DFT results

* CoWB in Pnma, no. 62: DFT-r2SCAN shear modulus 215 GPa, Young's modulus 537 GPa